Computed values

Compound  Symmetry  Theory  Cell parameter a [angstrom]  Lattice parameter c [angstrom]  ρ [g cm⁻³]  ⟨dNN⟩ [angstrom]
InBN2  P3m1, #156  DFT (PBEsol)  3.035  5.181  6.174  1.701